Simulation summary

compound  symmetry  case  theory  remark  substitution energy E_sub [eV]
M-type GdTaO4  C2/c  Se substituting for Ta, 1 in 4  MACE-MPA-0 (machine-learned potential)  -  8.5
chalcopyrite MgSiP2  I-42d  Ge substituting for P, 1 in 20  r2SCAN+D3(BJ)-ATM  doubtful: it includes the strain energy of another functional's geometry  2.1
Co2ZrSi2  I4/mmm  In_Si, substituted fraction x = 1/10  HSE06 hybrid DFT  doubtful: it includes the strain energy of another functional's geometry  3.3
Zr6SiSb2  P31m  Ta_Zr (12-fold site), substituted fraction x = 1/18  SCAN+rVV10  doubtful: it includes the strain energy of another functional's geometry  1.0
MnWN2  P63/mmc  Cr_W, substituted fraction x = 1/8  HSE06 hybrid DFT  doubtful: it includes the strain energy of another functional's geometry  1.4
MgPtAgGa  F-43m  Li_Mg, substituted fraction x = 1/8  r2SCAN+SOC  doubtful: it includes the strain energy of another functional's geometry  -0.1
Cd2GeAs4  Pnma  In_Ge, substituted fraction x = 1/4  PET-MAD-S 1.6 (machine-learned potential)  -  -0.1
V2IrCoGe2  Pm  Pd_Ir (site 3 of 4), substituted fraction x = 1/8  PET-OMat-S (machine-learned potential)  -  0.7
ScIr6Si4  P-6m2  Bi_Si (6-fold site), substituted fraction x = 1/12  LAK  doubtful: it includes the strain energy of another functional's geometry  4.5
InGaAl2Sb4  Amm2  Ge substituting for Ga (site 2 of 2), 1 in 4  rev-vdW-DF2  doubtful: it includes the strain energy of another functional's geometry  0.9
Ti3ZnC2 MAX phase  -  Hf_Ti (3-fold site), substituted fraction x = 1/24  r2SCAN+SOC  doubtful: it includes the strain energy of another functional's geometry  0.1
TiPdTe4  P-3m1  Ni_Pd, substituted fraction x = 1/4  r2SCAN+rVV10  -  0.2
V6RhPt  Pm-3  Pd_Rh, substituted fraction x = 1/4  DFT (PBEsol)  -  0.7
Sc3Ni4Ge4  Immm  As_Ge (9-fold site), substituted fraction x = 1/12  OFR2  doubtful: it includes the strain energy of another functional's geometry  -0.7
Heusler ScCu2Ga  Fm-3m  Hf substituting for Sc, 1 in 8  r2SCAN+D3(BJ)  -  0.3
Ti5Pd  Cmmm  vanadium incorporated on the Ti sublattice (site 2 of 3), substituted fraction x = 1/20  SevenNet-0 (machine-learned potential)  -  0.3
Ti7CuAl6  P2/m  Mg_Ti (site 2 of 4), substituted fraction x = 1/14  HSE06 hybrid DFT  doubtful: it includes the strain energy of another functional's geometry  0.9
TiOsRuSi  F-43m  Ga_Si, substituted fraction x = 1/8  r2SCAN meta-GGA  -  0.8
InAl4P3Sb2  R3m  Ga_In, substituted fraction x = 1/4  r2SCAN+SOC  -  -0.1
LaSn2Sb  P4/mmm  Ge substituting for Sb, 1 in 8  DFT (PBEsol)  -  0.4
Sr2Pd5Au5  Pmmm  Ba substituting for Sr (next to 6 Au and 12 Pd), 1 in 4  MACE-MPA-0 (machine-learned potential)  -  0.1
Hf2Pt9Zn  P4/mmm  Sc_Hf, substituted fraction x = 1/8  r2SCAN meta-GGA  -  0.2
Ca2YCu2  P4/mbm  Mn_Cu, substituted fraction x = 1/12  r2SCAN+rVV10  -  0.8
stannite Cu2HgSnSe4  I-42m  Re substituting for Sn, 1 in 4  N12  doubtful: it includes the strain energy of another functional's geometry  2.5